Q: What does r2SCAN give for Na₄CaMo₂S₆ (sodium calcium molybdenum sulfide) in C2, No. 5?
A: The calculated band gap is 1.48 eV.

Task: estimate the r2SCAN result for tetragonal double perovskite strontium zinc tungstate.
Answer: calculated band gap 3.42 eV

Task: estimate the HSEsol result for Mg₃TeSe₂ in R3m, No. 160.
Answer: calculated band gap 2.51 eV

Task: estimate the r2SCAN result for Pd6Si2P in P-62m.
Answer: calculated band gap 0.00 eV